WC gives WVO4 in Cmmm, No. 65 a DOS near EF (about ±0.2 eV) of 0.459 states/eV per atom, a spin polarisation near the Fermi level of 56.57 % and a highest spin magnetic moment among all atomic sites of 1.637 Bohr magnetons.
DFT (PBEsol) gives Mo in Im-3m a DOS near EF (about ±0.2 eV) of 0.622 states/eV per atom and an average Fermi velocity of 8.047 10⁵ m/s.
DFT (PBEsol) gives ordered Zr0.5Ti0.5N(11-20) surface in P-6m2, No. 187 (film thickness 6.1 Å) a DOS near EF (about ±0.2 eV) of 0.583 states/eV per atom.
optB86b-vdW gives Co2HfSi2(100) surface in I4/mmm, No. 139 (film thickness 3.7 Å) a DOS near EF (about ±0.2 eV) of 0.848 states/eV per atom.
DFT (PBE) gives FeCoNi(010) surface in Imm2, No. 44 (film thickness 8.8 Å) a DOS near EF (about ±0.2 eV) of 1.174 states/eV per atom, a spin polarisation near the Fermi level of -70.71 % and a highest spin magnetic moment among all atomic sites of 2.836 Bohr magnetons.
PBE+rVV10L gives ordered Zr0.5Ti0.5Si2(010) surface in Pmmn, No. 59 (film thickness 3.6 Å) a DOS near EF (about ±0.2 eV) of 0.441 states/eV per atom.
DFT (PBE) gives TaW2 in Fmmm, No. 69 a DOS near EF (about ±0.2 eV) of 0.436 states/eV per atom and an average Fermi velocity of 7.849 10⁵ m/s.
DFT (PBE) predicts that BiSbTe3(100) surface in Immm, No. 71 (film thickness 4.6 Å) (remark: doubtful) has a DOS near EF (about ±0.2 eV) of 0.310 states/eV per atom.
DFT-LDA predicts that an ultrathin sheet of ordered Hf0.5Zr0.5SeTe in P2/m, No. 10 (2-layer) has a DOS near EF (about ±0.2 eV) of 0.210 states/eV per atom.
r2SCAN meta-GGA predicts that TaSTe(001) surface in I-4m2, No. 119 (film thickness 10.4 Å) has a DOS near EF (about ±0.2 eV) of 0.278 states/eV per atom.
DFT-LDA predicts that AgInSn(11-20) surface in P3m1, No. 156 (film thickness 5.0 Å) (remark: doubtful) has a DOS near EF (about ±0.2 eV) of 0.429 states/eV per atom.
r2SCAN meta-GGA predicts that an ultrathin sheet of hafnium(IV) telluride (HfTe2) in P-3m1, No. 164 (1L) has a DOS near EF (about ±0.2 eV) of 0.232 states/eV per atom.
WC gives LuGa3(111) surface in Pm-3m, No. 221 (film thickness 12.2 Å) a DOS near EF (about ±0.2 eV) of 0.406 states/eV per atom.
DFT (PBEsol) predicts that the (001) surface of NiAl5 in P2/m (19.7 Å film) (remark: doubtful: the cells may differ in a second way, such as a distortion that only some of them made, so their differences needn't come from the stated change) has a DOS near EF (about ±0.2 eV) of 0.391 states/eV per atom.
DFT (PBE) gives ordered NiGe0.5Si0.5(001) surface in P21, No. 4 (film thickness 14.1 Å) a DOS near EF (about ±0.2 eV) of 0.466 states/eV per atom.
DFT (PBE) predicts that a (010)-oriented surface of iron diantimonide (FeSb2) in Pnnm, No. 58 (film thickness 9.8 Å) has a DOS near EF (about ±0.2 eV) of 0.786 states/eV per atom, a spin polarisation near the Fermi level of -34.39 % and a highest spin magnetic moment among all atomic sites of 2.010 Bohr magnetons.
PBEsol+D3(BJ) predicts that an ultrathin sheet of lanthanum diiodide (LaI2) in I4/mmm, No. 139 (2-layer) has a DOS near EF (about ±0.2 eV) of 0.389 states/eV per atom.
r2SCAN meta-GGA gives PtCuAl4 in P4/mmm, No. 123 a DOS near EF (about ±0.2 eV) of 0.329 states/eV per atom.
rVV10 predicts that an ultrathin sheet of ZrSnS2Se2 in P2/m, No. 10 (1L) has a DOS near EF (about ±0.2 eV) of 0.162 states/eV per atom.
DFT (PBEsol) gives HfZr2N3(001) surface in I4/mmm, No. 139 (film thickness 6.9 Å) a DOS near EF (about ±0.2 eV) of 0.318 states/eV per atom.
DFT (PBEsol) predicts that CoPtNi(110) surface in I4mm, No. 107 (film thickness 5.6 Å) has a DOS near EF (about ±0.2 eV) of 1.440 states/eV per atom, a spin polarisation near the Fermi level of -61.14 % and a highest spin magnetic moment among all atomic sites of 1.989 Bohr magnetons.
PBE+rVV10L gives GaAl5(100) surface in C2/m, No. 12 (film thickness 12.0 Å) a DOS near EF (about ±0.2 eV) of 0.402 states/eV per atom.
DFT (PBEsol) gives PdAuSn6Bi2(001) surface in P2, No. 3 (film thickness 17.6 Å) (remark: doubtful) a DOS near EF (about ±0.2 eV) of 0.445 states/eV per atom.
LDA (VWN) predicts that Sn4Ge3 in C2/m, No. 12 has a DOS near EF (about ±0.2 eV) of 0.459 states/eV per atom.